First-principles data

| Crystal | Space group | Case | Theory | Remark | Relative energy E<sub>rel</sub> with respect to the site most favoured by r2SCAN (P with 6 Rh and 2 Si neighbours, host Si pushed off its lattice site, no zero-point correction) [eV] |
|---|---|---|---|---|---|
| rhodium silicide | Pnma | P interstitial defect, competing low-energy geometry, P_Si plus the kicked-out Si in an off-lattice position, P coordination: 6 Rh + 2 Si, d(P–nearest ideal Si site) = 0.07 Å | RPBE on rescaled r²SCAN geometries | not checked against measurements; the lowest interstitial has a host atom off its site, which may take a high barrier to reach | -0.01 |